DFT results

| formula | symmetry | method | remark | mixing energy relative to GaAl and InAl in the Pm structure [meV per atom] |
|---|---|---|---|---|
| monoclinic InGaAl2 | Pm | DFT-LDA | doubtful: it includes the strain energy of another functional's geometry | 26.58 |